First-principles data

1. Bi$_4$SeS$_3$Te$_2$ [#6]: OFR2 (remark: doubtful: it includes the strain energy of another functional's geometry) mixing enthalpy with respect to R$\bar{3}$m Bi$_2$Se$_2$Te and R$\bar{3}$m Bi$_2$S$_2$Te 0.420 meV atom⁻¹